Calculated properties

r²SCAN gives Na2GdTbO4 in I-4m2 an electron mass (in the ab plane) of 0.49 m_e and an electron mass (along c) of 0.36 m_e.
r²SCAN+rVV10 predicts that triclinic C$_{11}$H$_{10}$MoNO$_4$Pt in P$\bar{1}$ has an electron mass (at 18° from c) of 13 m_e and an electron mass (at 13° from the normal to the ac plane) of 40 m_e.
r²SCAN+rVV10 predicts that triclinic ScPSe$_4$ in P$\bar{1}$ has an electron mass (at 18° from a) of 0.56 m_e, an electron mass (at 16° from the normal to the ac plane) of 0.66 m_e and an electron mass (at 14° from the normal to the ab plane) of 4.1 m_e.
r²SCAN gives monoclinic LiPr(CO$_3$)$_2$ in C2/c an electron mass (at 11° from the normal to the ab plane) of 1.2 m_e, an electron mass (along b) of 1.9 m_e and an electron mass (at 11° from a) of 4.0 m_e.
r²SCAN+rVV10 predicts that trigonal Dy$_2$GeBr$_2$ in P$\bar{3}$m1 has an electron mass (in the ab plane) of 0.21 m_e and an electron mass (along c) of 1.1 m_e.
r²SCAN+rVV10 gives RuBrCl6 in C2/c an electron mass (along b) of 49 m_e.
r²SCAN gives monoclinic MgMnPa$_2$O$_8$ in C2 an electron mass (at 6° from the normal to the bc plane) of 2.2 m_e, an electron mass (along b) of 8.1 m_e and an electron mass (at 6° from c) of 13 m_e.
r²SCAN+U predicts that trigonal SrHgNiF$_6$ in P$\bar{3}$1c has an electron mass (in the ab plane) of 0.68 m_e and an electron mass (along c) of 0.82 m_e.
r²SCAN+U predicts that ZnCrSF5 in P1 has an electron mass (at 11° from [01−1]) of 7.1 m_e, an electron mass (at 6° from [1−1−1]) of 26 m_e and an electron mass (at 14° from [110]) of 28 m_e.
r²SCAN+rVV10 predicts that RbKAs2P in Fmmm has an electron mass (along c) of 0.25 m_e, an electron mass (along a) of 1.1 m_e and an electron mass (along b) of 1.5 m_e.
r²SCAN predicts that Sr4PbO5 in I4 has an electron mass (in the ab plane) of 0.84 m_e and an electron mass (along c) of 0.75 m_e.
r²SCAN predicts that orthorhombic PbTi$_2$O$_5$ in Pmmn has an electron mass (along a) of 1.0 m_e and an electron mass (along b) of 1.2 m_e.
r²SCAN+rVV10 gives trigonal RbSrBiBr$_6$ in P$\bar{3}$1c an electron mass (in the ab plane) of 6.5 m_e and an electron mass (along c) of 17 m_e.
r²SCAN+rVV10 predicts that orthorhombic Cu$_2$MgSnTe$_4$ in Pmn2$_1$ has an electron mass (along a) of 0.35 m_e, an electron mass (along c) of 0.41 m_e and an electron mass (along b) of 0.59 m_e.
r²SCAN predicts that monoclinic Cs$_2$K$_4$Mg$_2$O$_5$ in C2/m has an electron mass (at 2° from [10−1]) of 0.39 m_e, an electron mass (at 2° from [101]) of 0.45 m_e and an electron mass (along b) of 0.51 m_e.
r²SCAN+U predicts that monoclinic HgNiPuO$_6$ in C2/c has an electron mass (along b) of 5.6 m_e and an electron mass (at 12° from [10−1]) of 12 m_e.
r²SCAN gives monoclinic CuPdTeO$_6$ in C2/c an electron mass (along b) of 2.0 m_e, an electron mass (at 3° from a) of 2.5 m_e and an electron mass (at 3° from the normal to the ab plane) of 7.7 m_e.
r²SCAN gives monoclinic RbNaOs$_2$O$_8$ in C2/m an electron mass (along b) of 3.8 m_e and an electron mass (at 20° from [101]) of 12 m_e.
r²SCAN+rVV10 predicts that trigonal RbCuPtCl$_6$ in P312 has an electron mass (in the ab plane) of 6.7 m_e and an electron mass (along c) of 7.5 m_e.
r²SCAN+rVV10 predicts that monoclinic Ca$_6$TeSe$_5$ in C2/m has an electron mass (at 6° from [10−1]) of 0.39 m_e and an electron mass (across that direction) of 0.40 m_e.
r²SCAN+rVV10 predicts that orthorhombic CaLaCuSe$_3$ in Cmcm has an electron mass (along a) of 0.44 m_e, an electron mass (along c) of 1.2 m_e and an electron mass (along b) of 1.6 m_e.
r²SCAN+rVV10 gives monoclinic KBiGeS$_3$ in P2$_1$/m an electron mass (along b) of 0.18 m_e, an electron mass (at 15° from [101]) of 1.1 m_e and an electron mass (at 2° from [10−1]) of 2.2 m_e.
r²SCAN gives Sr2ScAlS5 in Cmc21 an electron mass (along a) of 0.39 m_e, an electron mass (along c) of 0.73 m_e and an electron mass (along b) of 2.6 m_e.
r²SCAN+U gives monoclinic NiB$_2$S$_4$O$_{16}$ in C2/c an electron mass (along b) of 2.7 m_e.
r²SCAN predicts that YScO2Te in P21/m has an electron mass (at 12° from [10−1]) of 0.47 m_e, an electron mass (along b) of 1.0 m_e and an electron mass (at 19° from [101]) of 1.1 m_e.
r²SCAN gives rhombohedral MgMnS$_2$ in R3m an electron mass (in the ab plane) of 1.5 m_e and an electron mass (along c) of 1.5 m_e.
r²SCAN predicts that monoclinic AuAsP$_2$O$_8$ in C2/m has an electron mass (along b) of 0.52 m_e, an electron mass (along [101]) of 0.71 m_e and an electron mass (at 4° from [10−1]) of 4.1 m_e.
r²SCAN gives triclinic TlAlSn$_2$F$_8$ in P$\bar{1}$ an electron mass (at 15° from [110]) of 0.57 m_e, an electron mass (at 5° from [1−10]) of 2.3 m_e and an electron mass (at 7° from the normal to the ab plane) of 7.1 m_e.
r²SCAN+U gives triclinic NaFe$_2$Mo$_3$O$_{12}$ in P$\bar{1}$ an electron mass (at 9° from a) of 6.4 m_e and an electron mass (at 8° from b) of 9.9 m_e.
r²SCAN+rVV10 predicts that orthorhombic Ba$_2$AlSbTe$_5$ in Pnma has an electron mass (along b) of 0.41 m_e, an electron mass (along c) of 0.53 m_e and an electron mass (along a) of 0.62 m_e.
r²SCAN gives monoclinic RbHSO$_4$ in P2$_1$/c an electron mass (at 4° from the normal to the ab plane) of 0.51 m_e and an electron mass (across that direction) of 0.53 m_e.
r²SCAN predicts that monoclinic Zn$_3$Se$_2$S in Cc has an electron mass (at 14° from c) of 0.15 m_e, an electron mass (at 14° from the normal to the bc plane) of 0.16 m_e and an electron mass (along b) of 0.16 m_e.